| Formula | Space group | System | Method | Remark | Result |
|---|---|---|---|---|---|
| ordered AlAs0.5P0.5 | R3m, rhombohedral | - | revPBE | - | hole mass (harmonic mean over directions) 0.292 m_e |
| ordered ZnS0.5Te0.25Se0.25 | P-4m2, tetragonal | 1 + 1 superlattice | GGA-PBE | doubtful | hole mass (harmonic mean over directions) 0.478 m_e |
| LaScAg2O4 | P2/c | 2 + 2 superlattice | r²SCAN | doubtful | hole mass (harmonic mean over directions) 1.561 m_e |
| GaBiSb2Se6 | P1, triclinic | 1 + 1 superlattice | GGA-PBE | - | hole mass (harmonic mean over directions) 0.979 m_e |
| MgCdO2 | P-4m2 | - | GGA-PBEsol | - | hole mass (harmonic mean over directions) 0.596 m_e; shear modulus (Hill average) 28.63 GPa; Young's modulus (Hill average) 79.17 GPa; elastic constant C11 166.5 GPa; elastic constant C12 64.35 GPa; elastic constant C13 103.9 GPa |
| CaC2-type BaO2 | - | - | rSCAN | - | hole mass (harmonic mean over directions) 2.907 m_e |
| KLaHf2O6 | Pmm2 | - | optB88-vdW | doubtful | hole mass (harmonic mean over directions) 1.384 m_e |
| ordered Sn0.5Ge0.5S0.25Se0.25Te0.5 | Pm, monoclinic | 2 + 2 superlattice | GLLB-SC | - | hole mass (harmonic mean over directions) 0.236 m_e |
| CuPt-ordered Ga0.5Al0.5As | - | - | RPBE | - | hole mass (harmonic mean over directions) 0.162 m_e |
| ordered LaAl0.5Ga0.5O3 | P4/mmm, tetragonal | 1 + 1 superlattice | PBEsol+D3 | doubtful | hole mass (harmonic mean over directions) 0.917 m_e |
| KNaLi2Te2 | Pccm | 2 + 2 superlattice | LDA | - | hole mass (harmonic mean over directions) 0.525 m_e |
| NbO2F | P4/mmm, tetragonal | - | GGA-PBEsol | doubtful | hole mass (harmonic mean over directions) 1.711 m_e |
| YTlOSe | Pmm2, orthorhombic | - | GGA-PBE | - | hole mass (harmonic mean over directions) 0.560 m_e |
| Ti2PdPtGeSi | P-4m2, tetragonal | 2 + 2 superlattice | LDA | - | hole mass (harmonic mean over directions) 0.781 m_e |
| CsAgO | Cmcm, orthorhombic | - | r²SCAN | - | hole mass (harmonic mean over directions) 0.723 m_e |
| cubic perovskite BaTiO3 | - | - | GGA-PBE | doubtful | hole mass (harmonic mean over directions) 1.190 m_e |
| HfSiO4 | P2_1/c, monoclinic | - | PW91 | - | hole mass (harmonic mean over directions) 2.154 m_e |
| In2GaAlO6 | R3 | - | GGA-PBE | - | hole mass (harmonic mean over directions) 1.761 m_e |
| CeHfO4 | P4/mmm | 1 + 1 superlattice | revPBE | doubtful | hole mass (harmonic mean over directions) 0.760 m_e |
| ordered In0.5Ga0.5N | Cm, monoclinic | - | r²SCAN | - | hole mass (harmonic mean over directions) 0.223 m_e |
| CuTaO3 | R-3c, rhombohedral | - | LDA | doubtful | hole mass (harmonic mean over directions) 2.700 m_e |
| Cs2Sn2IBr4Cl | P4/mmm | 1 + 1 superlattice | MS2 | - | hole mass (harmonic mean over directions) 0.063 m_e |
| Cs2SnBr3Cl3 | R3m, rhombohedral | 1 + 1 superlattice | GGA-PBEsol | - | hole mass (harmonic mean over directions) 1.065 m_e |
| ordered Mg0.25Zn0.25Cd0.5Te | Pmm2, orthorhombic | 1 + 1 superlattice | GGA-PBEsol | - | hole mass (harmonic mean over directions) 0.211 m_e; shear modulus (Hill average) 15.27 GPa; Young's modulus (Hill average) 40.86 GPa; Poisson's ratio (Hill average) 0.338; longitudinal speed of sound in a polycrystal 3.433 km/s; transverse speed of sound in a polycrystal 1.699 km/s |